Task: estimate the r²SCAN result for an interstitial oxygen impurity at the asymmetric Σ75 (3 -4 0)/(2 -11 10) grain boundary with 52.2° misorientation in NiAl (CsCl structure) (site no. 3 of 141 in order of increasing energy from a machine-learning potential, 0.81 solutes per nm²) (remark: not checked against measurements; may depend on the cell's size).
Answer: segregation energy E_seg referenced to the lowest-energy site in bulk NiAl (negative = favorable) -2.01 eV